{"compound": "an O dangling bond (backed by one Hf) with F in place of the O near the interface of amorphous HfO2 on monolayer MoS2", "system": "2.0 Å into the amorphous HfO2 from interface 1", "method": "HISS", "remark": "one site in one model; not checked against measurements", "passivation reaction energy (negative if exothermic) exchanging atoms with F2 molecules and O2 molecules (Fermi level at mid-gap of monolayer MoS2) [eV]": -3.85}